Computed values

crystal	case	method	result
Si(NHSiH₃)(OH)₂-NHSiH₃ cluster (model of silicon nitride) at the second transition state of aqueous Si-N cleavage by OH⁻ with N(CH₃)₄⁺	3 further explicit waters, etchant at 1 mol/L, its parts already together, associative path; at this point: H transfer	B3LYP-D4/C-PCM	Si(central)–N(leaving) bond length 1.939 Å; absolute value of the imaginary frequency 942 cm-1
fifth intermediate in the aqueous cleavage of the Si-N bond of Si(NHSiH3)(NH2)2-NH2 (a cluster model of silicon nitride) by H3PO4	3 further explicit waters, etchant at 1 mol/L, associative path; at this point: adduct	B3LYP-D4/C-PCM	Si(central)–N(leaving) bond length 1.988 Å